crystal	symmetry	case	method	remark	result
FLuSe	P6̄m2, hexagonal	-	PET-MAD-S 1.6 (machine-learned potential)	-	average volume per atom 17.4 Å3/atom
Cl₃PSr₃	Pm3̄m, cubic	-	GGA-PBEsol	-	m_e* 0.41 m0
TaS2H	R3m	-	r²SCAN+rVV10	-	average volume per atom 15.2 Å3/atom
Cl₆Cu₂Sn	R3, rhombohedral	-1.5% biaxial strain in the (0001) plane	r²SCAN+D3(BJ)-ATM+SOC	-	theoretical energy gap 0.95 eV
BaBiHgK	F4̄3m, cubic	-	GGA-PBEsol	-	E_form -0.63 eV/atom
Co₃Fe₂Pt	P4mm, tetragonal	-	EAM (force field)	doubtful: it relaxed to a cell whose proportions differ from the given one's by over 8%	elastic stiffness constant C44 128.6 GPa; isotropic Poisson ratio (VRH) 0.347; isotropic aggregate V_P 5.231 km/s; polycrystalline shear wave velocity 2.531 km/s; Debye temperature from elastic constants 375.4 K
CaLaSi₂	Pmc2₁, orthorhombic	-	HSE	-	average volume per atom 24.6 Å3/atom
SSe₂TeZr₂	Pm, monoclinic	-	LDA	-	E_form -1.32 eV/atom